Simulation summary

crystal & space group & system & theory & remark & result \\
\hline
germanium (100)-(2×1) whose dimers each hold one SH and one hydrogen, with all SH on the same side of the row & - & etch step (*Ge)2(*GeH)Ge(SH) + HCl(g) → (*Ge)2GeCl(SH) + *GeH2 (HCl breaking the Ge-Ge dimer bond), site Ge coordinated initially by S (2.26 Å) plus Ge (2.45, 2.46, 2.50 Å), 1.28 nm² surface cell & HSE06-D3(BJ)//r2SCAN+rVV10 & r2SCAN+rVV10 missed its lab check on barriers; a lower path may exist & activation barrier relative to the adsorbed state 1.49 eV; saddle-point energy relative to the separated reactants 1.15 eV; reverse activation barrier, Ea,rev 1.59 eV \\
HfBr₄ on the Hf/N-terminated (100) surface of HfN & - & - & r2SCAN+rVV10//rev-vdW-DF2 & the same calculation in rev-vdW-DF2 missed its lab check & E_ads (negative if bound) -5.15 eV; E_form (ref. Hf(s), HBr(g), H₂(g)) -11.01 eV \\
3C-SiC (F-43m) with V on 1.56% of the Si sites (7.6×10²⁰ cm⁻³) & - & periodic array of neutral dopants, at the undoped r2SCAN lattice, site symmetry -42m, no spin-orbit coupling & r²SCAN & not checked against measurements; another form is close in energy, and other methods may prefer it; other states lie between the host-like edges & calculated doping-induced band gap change between the host-like band edges 0.048 eV \\
SiMe3(NMe2) adsorbed on fluorinated anatase TiO2(001), with 4.7 terminal F per nm² & - & molecular adsorption, coverage 0.78 nm⁻² & r2SCAN+rVV10 & the real surface's reconstruction is left out & shortest bond from adsorbate N to surface Ti 2.24 Å; largest change in Si-N bond length on adsorption 0.095 Å; largest change in C-N bond length on adsorption 0.044 Å; largest change in C-H bond length on adsorption -0.010 Å \\
InGaZnO₄ (R3m) containing 1.4×10²¹ cm⁻³ of Br_O defects (2.78% of O sites) & - & Ga, Zn in separate layers, ordered array of neutral dopants, site adjacent to 1 Ga and 3 Zn atoms, undoped-host r2SCAN cell, site point group Cs, SOC off & TASK on r2SCAN geometries & the same calculation in HSE06 missed its lab check & shift of the absorption onset to higher energy on filling the rigid bands of the undoped host with as many electrons 1.265 eV; m*_opt (undoped host, rigid bands, same electron concentration) 0.476 m₀; unscreened plasma energy of the undoped host in the rigid-band approximation at the same electron concentration 1.99 eV \\
amorphous In-Zn-O with In:Zn = 2:1 & - & In atom (bonded to 6 O; 3.80 Å from the defect) at interstitial H (charge -1; as H on metal; nearest metals In at 1.8 Å, In at 1.9 Å, Zn at 2.6 Å, In at 3.2 Å and Zn at 3.5 Å) & r²SCAN & such values missed their lab check, which had only other elements; a learned potential made the glass; usually not the lowest form at this charge & indium-115 quadrupolar coupling C_Q 166 MHz; EFG asymmetry parameter η 0.84 \\
gaseous CF2Cl2 & - & name: dichlorodifluoromethane & binary-encounter-Bethe (BEB) theory on G0W0 levels//ωB97X-D3(BJ) & not checked against measurements & electron-impact total ionization cross section (TICS) at 200 eV 8.28 Å²; electron-impact total ionization cross section (TICS) at 500 eV 5.10 Å²; electron-impact total ionization cross section (TICS) at 1000 eV 3.15 Å² \\
silicon (100) (clean p(2×2) buckled-dimer starting surface, added fluorine coverage 13.5 nm⁻²) & - & one impact of a neutral 5 eV Cl atom, perpendicular incidence, target point 0.1 Å from the highest Si, line 1.30 Å from F lying 0.8 Å above the top and 1.50 Å from F lying 0.6 Å above the top, substrate at 0 K & r2SCAN molecular dynamics & not checked against measurements; one trajectory, not a mean & relaxed depth of the Cl that stays below the host's highest atom, negative above it -1.5 Å; count of broken slab bonds among the remaining atoms after relaxation 1; number of bonds formed anew between the slab's remaining atoms, relaxed structure 0.00 \\
bulk InSb (F-43m) in which 3.12% of the indium sites are occupied by germanium (impurity density 4.5×10²⁰ cm⁻³) & - & non-SOC calculation, ordered array of charge-neutral dopants, undoped r2SCAN+rVV10 cell parameters & LAK on r2SCAN geometries & the same calculation in HSE06 missed its lab check & shift of the absorption onset to higher energy on filling the rigid bands of the undoped host with as many electrons 0.936 eV; m*_opt (undoped host, rigid bands, same electron concentration) 0.185 m₀; unscreened plasma energy of the undoped host in the rigid-band approximation at the same electron concentration 1.83 eV \\
a shorted capacitor of polar (Pca21) Hf0.5Zr0.5O2 (001) between Ti-ended TiC(111) electrodes & - & 8 cation planes thick, ordered alloy, rock-salt TiC strained to fit the film, abrupt single-domain model, polarization counted from cubic fluorite, polarized from bottom to top, with one O moved from the film's outermost layer into the electrode at the bottom interface, one per 79 Å², neutral cell & PBEsol with a finer k-mesh on r2SCAN+rVV10 geometries & the same calculation in r2SCAN+rVV10 missed its lab check; an electrode reconstructed; the defect may be spread over several sites; the film became distorted at an interface & reaction energy for oxygen transfer from the film into the electrode 1.02 eV \\
the gas-phase silylation ScBr3 + SiHCl3 → Sc(SiCl3)Br2 + HBr & - & - & collision-limit rate theory on r2SCAN-D4//ωB97X-D3(BJ) & not checked against measurements; no saddle was found, and the real rate may be far lower; an atom bridges the metal and another atom in the product & common logarithm of an upper bound on the second-order rate coefficient in cm³ molecule⁻¹ s⁻¹ at 100 °C in the infinite-pressure limit -30.8; common logarithm of an upper bound on the second-order rate coefficient in cm³ molecule⁻¹ s⁻¹ at 200 °C in the infinite-pressure limit -26.4; common logarithm of an upper bound on the second-order rate coefficient in cm³ molecule⁻¹ s⁻¹ at 300 °C in the infinite-pressure limit -23.5; common logarithm of an upper bound on the second-order rate coefficient in cm³ molecule⁻¹ s⁻¹ at 400 °C in the infinite-pressure limit -21.5 \\
initially bare Au(111), after adsorbing 1.1 F per nm² & - & 0.87 nm² cell & RPBE//r2SCAN+rVV10 & r2SCAN+rVV10 missed its lab check on level shifts & electronic work function 5.26 eV; change in work function from the unmodified surface 0.27 eV \\
amorphous SiOCN with 11% H (modelled as Si40O40N18C10H14) & - & reaction Si-O + HBr → Si-Br + H-O of one molecule with one Si-O bond, at one 1.61 Å bond picked as typical, with the attacked Si bonded to 2 O, 1 N and 1 C, and the leaving O to 2 Si at an angle of 152° to the bond & r2SCAN+rVV10 & the glass is a bond-switching model; the attacked bond doesn't fully break & ZPE correction to the TS energy (relative to the gas-phase molecule and the empty glass) 0.13 eV; ZPVE contribution to the reaction energy ΔEr (w.r.t. the gas-phase reactant and guest-free glass) 0.14 eV \\
amorphous In-Ga-O with In:Ga = 1:2 & - & In atom (bonded to 5 O at 2.08 to 2.22 Å), pristine, quenched model 4 & LAK on r2SCAN geometries & such values missed their lab check, which had only other elements; a learned potential made the glass & indium-115 quadrupolar coupling C_Q 299 MHz \\
SiC & P6₃mc & mode I cleavage on (0001), Si/C-terminated surface pair of 6H, formed by parting adjacent atomic layers originally 1.89 Å apart & r²SCAN & on a k-mesh that may miss the band edges & calculated Eg with the two halves rigidly pulled apart by 1.05 Å 0.68 eV; calculated Eg with the two halves rigidly pulled apart by 1.4 Å 0.41 eV; calculated Eg with the two halves rigidly pulled apart by 1.9 Å 0.52 eV; calculated Eg with the two halves rigidly pulled apart by 2.6 Å 0.53 eV; calculated Eg with the two halves rigidly pulled apart by 3.6 Å 0.37 eV \\
InAlP₂ (space group P-4m2) in which Si replaces 6.25% of the Al atoms (6.8×10²⁰ cm⁻³) & - & periodically doped ordered alloy, neutral impurities, r2SCAN cell parameters from before doping, excluding SOC & HSE06 on r2SCAN geometries & not checked against measurements & ΔE_VBM (doped minus undoped, host cores aligned) -0.028 eV; fraction of spectral weight preserved at the valence band edge 99 %; VBM weight on Si 0.4 %; CBM energy of the doped crystal relative to the pristine CBM, after alignment at the host cores -0.062 eV; fraction of spectral weight preserved at the conduction band edge 98 %; Si contribution to the conduction band minimum 2.8 % \\
a bilayer of GaSe-type GaInS2 (S-Ga-In-S from the bottom) on GaSe-type GaInS2 (S-In-Ga-S from the bottom) midway between AbbA BccB and AbbA CaaC stacking & - & sites lettered from the bottom, anions in capitals & optB86b-vdW & not checked against measurements & E_rel (reference: AbbA BccB stacking) 17.39 meV per unit cell; van der Waals gap (distance between facing atomic planes) 3.179 Å \\
decomposition of surface-bound (CH₃)₃CNH₂ to surface-bound CH₃C(CH₂)(CH₃)NH₂ and H on Mo(110) with 5.3 coadsorbed I atoms per nm² & - & lateral cell area: 1.12 nm² & harmonic transition-state theory on rev-vdW-DF2 & this method missed its lab check on clean surfaces' barriers; any barrier to entering the layer is left out; may be too fast, as any rise to the separated fragments isn't counted & log10(reaction probability per collision from the gas) at 300 °C, site blocking by the layer ignored -6.6 \\
RuSi & Pm3̄m & Taᵢ migration & optB86b-vdW on r2SCAN geometries & not checked against measurements; a lower path may be missing & Em (3D) 2.52 eV; dissolution energy of Ta at the rate-limiting saddle point (reference: bulk tantalum) 8.98 eV; diffusion barrier between interstitial sites, excluding paths that rest on a host atom's site 1.12 eV \\
formation of [Pt(C₃H₄N₂)(OH)₄(H₂O)] and H₂O from [Pt(OH)₄(H₂O)₂] and C₃H₄N₂ in aqueous solution & - & ligand, in any protonation state: pyrazole & ωB97M-V/SMD//B3LYP-D4 with 12 explicit outer waters plus a DLPNO-CCSD(T) correction found without them & not checked against measurements, and ωB97M-V/SMD's mean absolute error on binding constants is 2.5 log units & logarithmic equilibrium constant log K at 25 °C 9.4 \\
ferroelectric orthorhombic HfO₂ (space group Pca21) with 1.56% of the anion sites occupied by S & - & no external stress, supercell composition Hf₃₂O₆₃S & HSE & - & mean static relative permittivity at constant strain 21.3; static relative permittivity εr along the long axis a at constant strain 18.9; low-frequency dielectric constant along [010], clamped cell 23.1; ε33^S (static, polar axis c) 22.0 \\
Zr interstitial in a-Ru₇₂B₂₈ & - & largest interstitial voids as initial sites, relaxed, arithmetic mean over sites & r²SCAN & this method missed its lab check; a learned potential made the glass; some hops don't start from their lowest state; other atoms move most in some hops; single hops understate the barrier to diffusion & activation energy of the lowest-barrier elementary jump 2.05 eV \\
ordered Hf₀.₅Zr₀.₅O₂ & Pc & Si_{Hf}-Oᵢ complex, polar orthorhombic phase, Hf and Zr in alternate (001) planes, charge -1, spin 1/2, about C1 symmetry, nucleus: O with 1 Si at 1.76 Å, 1 Hf at 2.18 Å and 1 Zr at 2.37 Å, 2.49 Å from the atom with the most spin & HSE & this charge is never the stable one & principal component of A(¹⁷O) with the smallest absolute value -4.90 MHz; ¹⁷O principal hyperfine coupling constant (middle by magnitude) -4.92 MHz; ¹⁷O principal hyperfine coupling constant (largest in magnitude) -23.6 MHz; core-polarization contribution to the ¹⁷O isotropic hyperfine coupling constant 5.04 MHz \\
MgO & - & Ga_{Mg}-V_{Mg} complex, charge 0, spin 1/2, about Cs symmetry, nucleus: O with 5 Mg at 2.00 to 2.05 Å, 3.05 Å from the atom with the most spin & HSE & HSE06, which gave the structure, may spread the hole too far & a_iso(¹⁷O) -3.49 MHz; anisotropic part b of the ¹⁷O hyperfine interaction (A∥ = a_iso + 2b) -6.02 MHz; quadrupolar coupling constant χ of oxygen-17 1.06 MHz; EFG asymmetry parameter η 0.61; spin density integrated over the atom's Voronoi cell 0.034 electrons; PAW-sphere s spin population of the atom 0.001 electrons \\
monoclinic Ga₂O₃ & - & Fe_{Ga}-In_{Ga} complex, charge +1, spin 2, on the Ga site with 6 O at a mean 2.00 Å and the Ga site with 6 O at a mean 2.00 Å, about C1 symmetry, nucleus: O with 3 Ga at 1.86 to 2.07 Å and 1 Fe at 2.10 Å, 2.1 Å from the atom with the most spin & r2SCAN on HSE06 geometries & the ground state is unsure; in a test radical the isotropic part was over 25% off the all-electron value & a_iso(¹⁷O) -14.7 MHz; anisotropic part b of the ¹⁷O hyperfine interaction (A∥ = a_iso + 2b) -4.66 MHz \\
amorphous In-Zn-O with In:Zn = 1:1 & - & O atom (neighbours In at 2.04 Å (which has 5 O), In at 2.12 Å (5 O), In at 2.27 Å (6 O); 3.03 Å from the defect) at an O vacancy (charge +2; the missing O was bonded to 4 In; nearest metals In at 2.6 Å, In at 2.7 Å, In at 2.7 Å, In at 2.8 Å and Zn at 3.4 Å) & r2SCAN ΔSCF & not checked against measurements; a learned potential made the glass; includes a lasting rearrangement of the glass; without the cell's charged background, about 0.2 eV higher per unit of positive charge & O 1s core-level binding energy shift relative to the O average in the defect-free film 0.23 eV \\
SiBr3Cl adsorbed on Sc/Si-terminated ScSi(010) (axes c < a < b) & - & - & detailed balance with unit sticking on RPBE//rev-vdW-DF2 & the same calculation in rev-vdW-DF2 missed its lab check on binding energies & log₁₀ of the desorption rate coefficient in s⁻¹ at 200 °C -4.5; log₁₀ of the desorption rate coefficient in s⁻¹ at 300 °C -1.0; log₁₀ of the desorption rate coefficient in s⁻¹ at 400 °C 1.5 \\
Ni₃Si & Pm3̄m & Tiᵢ migration & RPBE on r2SCAN geometries & not checked against measurements & Em (3D) 1.34 eV; dissolution energy of Ti at the rate-limiting saddle point (reference: bulk titanium) 3.97 eV; ΔE (true interstitial − most stable form, on a host atom's site) 1.27 eV; diffusion barrier between interstitial sites, excluding paths that rest on a host atom's site 1.68 eV \\
the reaction Ni(acac)2* → Ni(acac)* + acac* on Al-terminated NiAl(100) & - & acac: acetylacetonate & rev-vdW-DF2 & - & Ni–O distance in the transition state, breaking bond 2.77 Å; transition-state imaginary-mode wavenumber with immobile slab atoms, sign dropped 98 cm-1; net Bader charge of the adsorbate at the transition state -5.77 e; change in forward activation energy on including zero-point energy -0.03 eV \\
pristine Rh(111) & - & C atom (bonded to 2 H, N and C; one of 2 alike) of intact adsorbed HNEt2, adsorbed at a surface density of 1.01 × 10¹⁴ per cm² & PBEsol ΔSCF on r2SCAN+rVV10 geometries & its lab check passed, but had no case like this & C 1s core-level binding energy relative to EF (calibrated against one experimental peak) 285.45 eV \\
Mo₂C & Pbcn & Sᵢ defect, another low-energy configuration, substitutional S on the C sublattice with the ejected C left off-lattice, S with 6 Mo and 1 C neighbors and 0.47 Å from the closest C site of the perfect crystal & r²SCAN & - & shortest sulfur-molybdenum distance 2.20 Å; shortest sulfur-carbon distance 2.79 Å \\
O vacancy with added H near the SiO₂/GaN(11̄00) interface & - & z = 0.7 Å into amorphous SiO₂, with z = 0 at interface 1 & HSE & one site in one model; the passivant doesn't stay bonded at the defect; its depth differs with its charge; this method missed its lab check & Fermi-contact term A_iso for Ga-69, atom of highest spin density, q = +2 3794.0 MHz \\